GW (G₀W₀@r²SCAN) run on Mn₃WO₆ in R-3, No. 148 (remark: not the ground state) finished: calculated band gap = 2.17 eV
r²SCAN+D3(BJ) run on copper(I) dicyanamide (CuC₂N₃) in Cmcm, No. 63, [001], [100] shear strain component = +2.4% finished: average electron effective mass = 0.37 m_e
DFT-HSE06 run on Cs₂TlAlCl₆ in Fm-3m, No. 225 finished: calculated band gap = 4.83 eV
rVV10 run on C₂H₄N₂S₂ in P2₁/c, No. 14, at p = 2 GPa finished: lowest zone-center optical phonon frequency (negative if imaginary) = 76.82 cm⁻¹
DFT (LDA) run on Hg2AgSb in Amm2 (remark: doubtful: it includes the strain energy of another functional's geometry) finished: formation energy per atom = 0.24 eV per atom
DFT-PBEsol run on Pd₁₂AuSn₃ in P4/mmm, No. 123 finished: V/N = 15.5 Å3/atom
DFT-PBEsol run on Fe₃CoMn₂ in C2/m, No. 12, -0.8% (001) biaxial strain (remark: doubtful) finished: V/N = 10.2 Å3/atom
DFT (LDA) run on W₃Te₄ in P6₃/m, No. 176 (remark: without LO-TO splitting) finished: highest phonon wavenumber at q = 0 (without LO–TO splitting) = 209 cm⁻¹
PET-OMat-S (machine-learned potential) run on Mn₃Se₄ in P6₃/m, No. 176 finished: incompressibility = 19 GPa
DFT-HSE06 run on CaSnCl₆ in R-3, No. 148 finished: formation energy per atom = -1.53 eV per atom
WC run on IrAsTe in Pca2₁, No. 29 (remark: doubtful: it includes the strain energy of another functional's geometry) finished: formation energy per atom = -0.41 eV per atom
WC run on YFe₂Sn₂ in I4/mmm, No. 139 finished: magnetic moment = 1.06 μB per atom